Simulation summary

[DFT-HSE06] WP2 (space group Cmc2_1, No. 36), P-site C (C_P) (5-fold site), C doping level: 12.5%: D(E) averaged from about 0.4 eV below to about 0.4 eV above EF = 0.185 states/eV per atom
[DFT-PBEsol] PdCu2Sn2 (space group P-6m2, No. 187), Pd-site Zn (Zn_Pd), 1 of 6 replaced: D(E) averaged from about 0.4 eV below to about 0.4 eV above EF = 0.335 states/eV per atom
[r²SCAN+rVV10+SOC] Pd2AgCu5 (space group I4/mmm, No. 139): D(E) averaged from about 0.4 eV below to about 0.4 eV above EF = 0.319 states/eV per atom
[DFT-HSE06] Sc3BiN (space group R-3m): D(E) averaged from about 0.4 eV below to about 0.4 eV above EF = 0.705 states/eV per atom